DFT results

Task: estimate the DFT (r2SCAN) result for CuGaTi2O6 [C2/m, #12].
Answer: electronic dielectric permittivity εel (r2SCAN meta-GGA) 4.97

Q: What does Boltzmann equation in r2SCAN give for Mg4Ta2WO12 [R-3, #148] (temperature: 300)?
A: The average κL (r2SCAN, 300 K) is 6.6 W/mK, the lattice contribution to the thermal conductivity along the least conducting axis at 300 K, calculated by solving the BTE with the r²SCAN functional is 6.55 W/mK, the ratio of largest to smallest principal lattice thermal conductivity at 300 K from the phonon Boltzmann equation at the r²SCAN level is 1.04, the average phonon linewidth-to-frequency ratio at 300 K from the Boltzmann transport equation with r2SCAN is 1.66 % and the off-diagonal share of the lattice thermal conductivity at 300 K from r2SCAN Boltzmann transport is 7.56 %.